ScTi3Co4Ni4 (space group Cm)
functional: DFT-PBEsol
calculated bandgap: 0.00 eV

TiRhCuSn (space group F-43m), (110) surface, 6.6 Å film
functional: DFT-r2SCAN
calculated bandgap: 0.00 eV